YFeB2 in Pnma by r2SCAN -> shear modulus 113 GPa, Young's modulus 265 GPa